First-principles data

Task: estimate the r2SCAN+rVV10 result for CaCdZn3Se5 (space group Imm2).
Answer: average electron effective mass 0.15 m0

Q: What does DFT-r2SCAN give for Cs2PoBr2Cl4 (space group I4/mmm)?
A: The average electron effective mass is 0.60 m0.

Task: estimate the DFT-r2SCAN result for Rb2CdF2Cl2 (space group I4/mmm).
Answer: average electron effective mass 0.49 m0

Task: estimate the TASK result for CsBiTe2 (space group R-3m).
Answer: average electron effective mass 0.22 m0

Q: What does DFT-HSE06 give for BaAlGaPo4 (space group I222)?
A: The average electron effective mass is 0.24 m0.

Q: What does DFT-PBEsol give for Mg3Al2Se6 (space group R3)?
A: The average electron effective mass is 0.22 m0.

Task: estimate the TASK result for CoSiO3 (space group Pmma).
Answer: average electron effective mass 2.83 m0

Task: estimate the LDA (VWN) result for RbCdIrH6 (space group F-43m) (remark: doubtful).
Answer: average electron effective mass 1.05 m0

Q: What does HISS give for NaNb3O8 (space group C2/c)?
A: The average electron effective mass is 1.36 m0.

Task: estimate the DFT-r2SCAN result for Hf2TiS5Se (space group Cm) (remark: doubtful).
Answer: average electron effective mass 0.68 m0

Q: What does DFT-HSE06 give for YAlPAs (space group Cc)?
A: The average electron effective mass is 0.25 m0.

Task: estimate the DFT (LDA) result for HgBeZn2S4 (space group R3m).
Answer: average electron effective mass 0.16 m0